compound  space group  functional  remark  top zone-centre optical mode [cm-1]
Mg3Y3RhPd2  P-62m, no. 189  GGA-PBEsol  without LO-TO splitting  294
Zr3Ti2Ag  P4/mmm, no. 123  MACE-MPA-0 (machine-learned potential)  without LO-TO splitting  196
Au4CuGa2  Pbam, no. 55  SevenNet-l3i5 (machine-learned potential)  without LO-TO splitting  182
TaPt  Cmcm, no. 63  EAM (force field)  without LO-TO splitting  142
Cr2Rh5  C2/c  GGA-PBEsol  without LO-TO splitting  273
RhPd8  I4/mmm, no. 139  PET-OMat-S (machine-learned potential)  without LO-TO splitting  186
Ag5Cu3  C2/m, no. 12  MEAM (force field)  without LO-TO splitting  231
Ca2Mg3Y  P4/mmm, no. 123  GGA-PBEsol  without LO-TO splitting  215
BaIr2Sn2  P4/nmm, no. 129  GGA-PBEsol  without LO-TO splitting  191
Zn2GaPN4  I-4, no. 82  PET-MAD-S 1.6 (machine-learned potential)  without LO-TO splitting  868
HfAgZn  P4/nmm  SevenNet-0 (machine-learned potential)  doubtful: it relaxed to a cell whose proportions differ from the given one's by over 8%; without LO-TO splitting  157
InSiTe3  C2/m, no. 12  MACE-MPA-0+D3(BJ) (machine-learned potential)  without LO-TO splitting  488
Mg2InBi  Pmmn, no. 59  GGA-PBEsol  without LO-TO splitting  180
CoSeBr  C2/m, no. 12  rVV10  without LO-TO splitting  278
Ca2PdCuAl4  Amm2, no. 38  MACE-MPA-0 (machine-learned potential)  without LO-TO splitting  304
TiIrZn2  F-43m, no. 216  GGA-PBEsol  without LO-TO splitting  257